First-principles data

Q: What does r2SCAN+rVV10 give for PtSe$_{10}$Sn$_4$ (space group P$\bar{3}$m1)?
A: The lattice parameter along the a axis is 3.803 Å and the lattice constant c is 30.23 Å.

Task: estimate the r2SCAN result for tin substituting for indium (site 1 of 2) in AlAs$_4$In$_3$ (space group P$\bar{4}$m2) (on 1 of 12 sublattice sites).
Answer: lattice parameter along the a axis 4.254 Å, lattice constant c 12.04 Å, ⟨d$_{NN}$⟩ (dopant site, 4-fold coordination) 2.679 Å and relative variation of the volume per atom 1.045 %

Q: What does r2SCAN give for HfAuN (space group R-3m)?
A: The lattice parameter along the a axis is 3.542 Å, the lattice constant c is 27.04 Å, the density is 13.21 g/cc, the mean nearest-neighbour (NN) spacing is 2.356 Å and the minimum interatomic distance is 2.091 Å.

Q: What does r2SCAN give for hafnium substituting for zirconium in Au$_6$MgZr (space group C2/m) (on 1 of 4 sublattice sites)?
A: The lattice parameter along the a axis is 9.138 Å, the unit-cell parameter b is 4.197 Å, the lattice constant c is 8.332 Å, the ⟨d$_{NN}$⟩ (dopant site, 12-fold coordination) is 2.922 Å and the relative variation of the volume per atom is -0.210 %.

Task: estimate the PBEsol result for Fe$_4$GeSn$_3$ (space group P4/mmm).
Answer: lattice parameter along the a axis 3.012 Å, lattice constant c 12.28 Å, density 9.719 g/cc, mean nearest-neighbour (NN) spacing 2.601 Å and mean Sn–neighbor distance (8 nearest neighbors) 2.663 Å

Q: What does r2SCAN give for In$_2$OSc$_6$ (space group Fm$\bar{3}$m)?
A: The lattice parameter along the a axis is 8.974 Å.

Q: What does PBEsol give for Ga5Al3As6Sb2 (space group Pm)?
A: The lattice parameter along the a axis is 8.189 Å, the unit-cell parameter b is 4.093 Å and the lattice constant c is 12.21 Å.

Q: What does r2SCAN give for AuRh$_3$Y$_4$ (space group P4/mmm)?
A: The lattice parameter along the a axis is 3.436 Å and the lattice constant c is 14.04 Å.

Task: estimate the r2SCAN result for niobium substituting for tungsten in a sheet of Ag$_2$Se$_4$W (on 1 of 4 sublattice sites).
Answer: lattice parameter along the a axis 6.037 Å, separation of the outermost nuclei along the surface normal 2.990 Å, ⟨d$_{NN}$⟩ (dopant site, 4-fold coordination) 2.437 Å and relative variation of the area per atom 0.272 %

Q: What does r2SCAN give for sodium substituting for silicon in hexagonal tantalum disilicide (x_Na = 16.7%)?
A: The lattice parameter along the a axis is 4.858 Å, the lattice constant c is 6.742 Å, the ⟨d$_{NN}$⟩ (dopant site, 14-fold coordination) is 2.934 Å and the relative variation of the volume per atom is 6.605 %.

Task: estimate the r2SCAN result for zinc substituting for indium in Ba$_9$In$_4$N (space group P$\bar{1}$) (on 1 of 8 sublattice sites).
Answer: lattice parameter along the a axis 5.939 Å, unit-cell parameter b 10.29 Å, lattice constant c 10.41 Å, ⟨d$_{NN}$⟩ (dopant site, 10-fold coordination) 3.851 Å and relative variation of the volume per atom -0.942 %

Task: estimate the r2SCAN result for In$_2$MnSe$_6$Zr$_2$ (space group C2/m).
Answer: lattice parameter along the a axis 6.684 Å, unit-cell parameter b 11.59 Å, lattice constant c 7.970 Å, density 5.266 g/cc, mean nearest-neighbour (NN) spacing 2.787 Å and conventional unit-cell parameter β 106.1 °

Task: estimate the r2SCAN result for copper substituting for germanium in germanium disulphide (GeS$_2$) (space group I$\bar{4}$2d) (on 1 of 10 sublattice sites).
Answer: lattice parameter along the a axis 5.703 Å, lattice constant c 8.767 Å, ⟨d$_{NN}$⟩ (dopant site, 4-fold coordination) 2.210 Å and relative variation of the volume per atom -1.603 %

Q: What does PBEsol give for a (10$\bar{1}$0)-oriented slab of InLaPdPt (approximately 8 Å thick)?
A: The lattice parameter along the a axis is 4.616 Å, the unit-cell parameter b is 9.244 Å, the mean nearest-neighbour (NN) spacing is 2.747 Å and the separation of the outermost nuclei along the surface normal is 6.212 Å.

Task: estimate the r2SCAN result for CaPt6B2 (space group P6/mmm).
Answer: lattice parameter along the a axis 5.561 Å, lattice constant c 5.486 Å, density 13.93 g/cc, mean nearest-neighbour (NN) spacing 2.238 Å and minimum interatomic distance 2.133 Å

Q: What does r2SCAN give for tungsten substituting for bismuth in Bi$_3$La$_8$SeTe$_4$ (space group R$\bar{3}$m) (on 1 of 6 sublattice sites)?
A: The lattice parameter along the a axis is 9.189 Å, the lattice constant c is 22.50 Å, the ⟨d$_{NN}$⟩ (dopant site, 6-fold coordination) is 2.921 Å and the relative variation of the volume per atom is -0.772 %.

Task: estimate the HSE06 result for Al substituting for B in MnB2TiO6 (space group R-3) (7.14% Al).
Answer: lattice parameter along the a axis 4.721 Å, lattice constant c 15.01 Å, ⟨d$_{NN}$⟩ (dopant site, 3-fold coordination) 1.808 Å and relative variation of the volume per atom 1.006 %

Q: What does r2SCAN give for sulfur substituting for oxygen (site 4 of 4) in BaBr$_2$H$_2$O$_7$ (space group C2/c) (on 1 of 14 sublattice sites)?
A: The lattice parameter along the a axis is 13.34 Å, the lattice constant c is 9.566 Å, the average distance from the dopant site to its nearest neighbor is 2.141 Å and the relative variation of the volume per atom is 5.980 %.

Q: What does r2SCAN give for HgS$_7$TeZn$_7$ (space group Pm)?
A: The lattice parameter along the a axis is 6.805 Å, the unit-cell parameter b is 3.911 Å and the lattice constant c is 12.85 Å.

Q: What does HSE06 give for iron substituting for rhodium in K$_4$O$_5$Rh (space group I4) (on 1 of 4 sublattice sites)?
A: The lattice parameter along the a axis is 8.089 Å, the lattice constant c is 5.421 Å, the ⟨d$_{NN}$⟩ (dopant site, 5-fold coordination) is 1.779 Å and the relative variation of the volume per atom is -0.189 %.

Q: What does r2SCAN give for silver substituting for copper in güggenite (Cu$_2$MgO$_3$) (on 1 of 16 sublattice sites)?
A: The lattice parameter along the a axis is 4.044 Å, the unit-cell parameter b is 9.402 Å, the lattice constant c is 3.185 Å, the ⟨d$_{NN}$⟩ (dopant site, 4-fold coordination) is 2.175 Å and the relative variation of the volume per atom is 1.318 %.

Q: What does r2SCAN give for sulfur substituting for bromine in Br$_6$Cs$_2$Mo (space group Fm$\bar{3}$m) (on 1 of 24 sublattice sites)?
A: The lattice parameter along the a axis is 10.83 Å, the average distance from the dopant site to its nearest neighbor is 2.116 Å and the relative variation of the volume per atom is 0.362 %.

Q: What does r2SCAN give for platinum substituting for zinc in kesterite copper zinc tin sulphide (on 1 of 4 sublattice sites)?
A: The lattice parameter along the a axis is 5.407 Å, the lattice constant c is 10.85 Å, the ⟨d$_{NN}$⟩ (dopant site, 4-fold coordination) is 2.354 Å and the relative variation of the volume per atom is 0.015 %.

Q: What does r2SCAN give for Cd substituting for Ga (site 5 of 5) in InGa5As3Sb3 (space group Pm) (1 in 10)?
A: The lattice parameter along the a axis is 7.325 Å, the unit-cell parameter b is 4.236 Å, the lattice constant c is 10.48 Å, the ⟨d$_{NN}$⟩ (dopant site, 4-fold coordination) is 2.673 Å and the relative variation of the volume per atom is 1.126 %.

Task: estimate the r2SCAN result for thallium substituting for indium in Br$_6$InSnV (space group P312) (on 1 of 6 sublattice sites).
Answer: lattice parameter along the a axis 7.110 Å, lattice constant c 6.980 Å, ⟨d$_{NN}$⟩ (dopant site, 6-fold coordination) 3.289 Å and relative variation of the volume per atom 0.381 %

Q: What does r2SCAN give for C substituting for B (site 4 of 4) in TiNb3B4 (space group Pmm2) (1 in 16)?
A: The lattice parameter along the a axis is 3.127 Å, the unit-cell parameter b is 3.278 Å, the lattice constant c is 8.681 Å, the ⟨d$_{NN}$⟩ (dopant site, 2-fold coordination) is 1.821 Å and the relative variation of the volume per atom is -0.712 %.

Q: What does r2SCAN give for Cu$_6$O$_8$Zn (space group Fm$\bar{3}$m)?
A: The lattice parameter along the a axis is 9.002 Å.

Task: estimate the r2SCAN result for Zr2IrP (space group P-1).
Answer: lattice parameter along the a axis 3.819 Å, unit-cell parameter b 5.321 Å and lattice constant c 7.595 Å

Q: What does HSE06 give for nitrogen substituting for oxygen (4-fold site) in AuO$_2$Sr (space group C2/m) (on 1 of 12 sublattice sites)?
A: The lattice parameter along the a axis is 7.082 Å, the unit-cell parameter b is 9.888 Å, the lattice constant c is 3.641 Å, the ⟨d$_{NN}$⟩ (dopant site, 2-fold coordination) is 1.961 Å and the relative variation of the volume per atom is 0.581 %.

Task: estimate the r2SCAN result for phosphorus substituting for sulfur (site 2 of 4) in Cd$_8$S$_4$SeTe$_3$ (space group Pm) (on 1 of 8 sublattice sites).
Answer: lattice parameter along the a axis 10.46 Å, unit-cell parameter b 4.270 Å, lattice constant c 10.47 Å, ⟨d$_{NN}$⟩ (dopant site, 4-fold coordination) 2.502 Å and relative variation of the volume per atom -0.355 %

Experiment gives NiSi2 (Fm-3m) a = 5.4 Å (C1).
Task: estimate the r2SCAN result for CaF2-type nickel disilicide.
Answer: lattice parameter along the a axis 5.389 Å

Q: What does r2SCAN give for La$_3$O$_6$Sc (space group Amm2)?
A: The lattice parameter along the a axis is 3.912 Å, the unit-cell parameter b is 9.437 Å and the lattice constant c is 8.515 Å.